First-principles data

[HSE06 hybrid DFT] KHoS₂ [R3̄m] (remark: not the ground state; doubtful: the run may have ended in a false, metastable or unconverged electronic or spin state): maximum atom-resolved spin moment = 3.922 μB
[optPBE-vdW] MnGe₄Se₅ [I4], (100) slab, d_slab = 8.7 Å: maximum atom-resolved spin moment = 4.189 μB
[r2SCAN meta-GGA] CaCoS₂O₈ [C2/m]: maximum atom-resolved spin moment = 2.655 μB
[DFT-LDA] Y₆MoO₁₂ [R3̄], Hf replacing Y (Hf_{Y}), 1/12 substitution (remark: doubtful: differences from other cells or methods may come from unequal k-meshes, smearings or other settings): maximum atom-resolved spin moment = 0.732 μB
[HSE06 hybrid DFT] NpCl₃ [P6₃/m]: maximum atom-resolved spin moment = 3.948 μB
[HISS] Mn₂SnF₆ [P3̄1m]: maximum atom-resolved spin moment = 4.472 μB
[r2SCAN+rVV10] Rb₂NiBr₅ [I4mm], (100) slab, d_slab = 18.6 Å: maximum atom-resolved spin moment = 0.938 μB
[r2SCAN meta-GGA] BaReF6 [R-3m]: maximum atom-resolved spin moment = 1.768 μB